Simulation summary

At the DFT (PBEsol) level, a Sb<sub>Si</sub> center (site 2 of 2) in BaSrMg<sub>2</sub>Si<sub>2</sub> in P4mm, #99 (1/16 substitution) (remark: doubtful) shows an average DOS within approximately ±0.4 eV of the Fermi level of 0.278 states/eV per atom.
According to DFT (PBEsol), Ni substituting for Rh in PuRh2 in Fd-3m (1 in 16) has an average DOS within approximately ±0.4 eV of the Fermi level of 2.208 states/eV per atom, a spin polarization near the Fermi level of 75.52 %, a net μ<sub>spin</sub> per cell of 38.56 Bohr magnetons and a largest local magnetic moment (spin contribution) of 4.806 Bohr magnetons.
According to r2SCAN+rVV10, a Mn<sub>Ti</sub> center (site 1 of 4) in HfTiC<sub>2</sub> in R3m, #160 (with 8.33% manganese) has an average DOS within approximately ±0.4 eV of the Fermi level of 0.141 states/eV per atom, a spin polarization near the Fermi level of 3.15 %, a net μ<sub>spin</sub> per cell of 2.791 Bohr magnetons and a largest local magnetic moment (spin contribution) of 2.763 Bohr magnetons.
At the DFT (LDA) level, a B<sub>N</sub> center (next to 3 Mo and 3 V) in V<sub>3</sub>Mo<sub>5</sub>N<sub>8</sub> in P-3m1, #164 (1/16 substitution) shows an average DOS within approximately ±0.4 eV of the Fermi level of 0.460 states/eV per atom.
At the vdW-DF-cx level, an O<sub>i</sub>[0] center in Ti<sub>10</sub>CuSb<sub>5</sub> in C2, #5 (32-atom supercell) shows an average DOS within approximately ±0.4 eV of the Fermi level of 0.883 states/eV per atom.
At the DFT (LDA) level, a Mn<sub>Ru</sub> center in RuH in Fm-3m, #225 (1/16 substitution) shows an average DOS within approximately ±0.4 eV of the Fermi level of 0.611 states/eV per atom, a spin polarization near the Fermi level of 3.06 %, a net μ<sub>spin</sub> per cell of 1.869 Bohr magnetons and a largest local magnetic moment (spin contribution) of 2.237 Bohr magnetons.
According to DFT (r2SCAN), a Cl<sub>Se</sub> center (site 2 of 2) in La<sub>4</sub>IrSe<sub>2</sub>S in P2/m, #10 (1/8 substitution) has an average DOS within approximately ±0.4 eV of the Fermi level of 0.695 states/eV per atom.
According to DFT (PBEsol), a V<sub>La</sub>[0] center in La<sub>2</sub>Au<sub>4</sub>Ga<sub>3</sub>Sb in P-4m2, #115 (30-atom supercell) has an average DOS within approximately ±0.4 eV of the Fermi level of 0.511 states/eV per atom.